[HSE03] TaWCr2 [P4/mmm], V_Ta^0 defect, 32-atom supercell: electronic density of states near the Fermi level (within about 0.4 eV) = 0.587 states/eV per atom
[HISS] BaY3Ru [Pmma], (001) surface, film 13.3 angstroms in thickness: workfunction = 2.7 eV
[r2SCAN meta-GGA] NiCo2S4 [Fd-3m], neutral Ni vacancy, 28-atom cell: electronic density of states near the Fermi level (within about 0.4 eV) = 0.562 states/eV per atom
[HSE06 hybrid DFT] Al2BNAs2 [Cm]: length of lattice vector a = 11.48 Å, b-axis length = 3.475 Å, lattice constant c = 4.979 Å, density = 4.191 g/cm^3, average nearest-neighbour interatomic distance = 1.881 Å, mean As NN distance = 2.143 Å
[optB88-vdW] HfZrMoZn [F-43m], (110) surface, 7.0 Å film: electronic density of states near the Fermi level (within about 0.2 eV) = 1.142 states/eV per atom
[DFT-LDA] V2GaC [P6_3/mmc], Ir_Ga defect, 25% Ir substitution: electronic density of states near the Fermi level (within about 0.4 eV) = 0.533 states/eV per atom
[DFT-LDA] TiSnSe4 [P-3m1], Al_Sn defect, 1 out of 6 (remark: doubtful: it includes the strain energy of another functional's geometry): substitutional energy = -1.0 eV
[r²SCAN+rVV10] zinc-blende gallium nitride [F-43m], Mn_Ga defect, 1 out of 16: total magnetic moment per cell = 4 Bohr magnetons, maximum spin magnetic moment on a single atom = 3.457 Bohr magnetons
[GGA-PBEsol] Nb4RhPt3 [P4/mmm], (110) surface, film 9.9 angstroms in thickness: calculated band gap = 0.0 eV
[HSE06 hybrid DFT] ScZr4N4 [I4/m], (001) surface, 4.5 Å film: electronic density of states near the Fermi level (within about 0.2 eV) = 0.349 states/eV per atom
[GGA-PBEsol] SrCa2Te3 [Immm], (001) surface, film 6.8 angstroms in thickness: ionisation energy = 4.0 eV
[LDA+U] neptunium tribromide [P6_3/m]: maximum spin magnetic moment on a single atom = 4.037 Bohr magnetons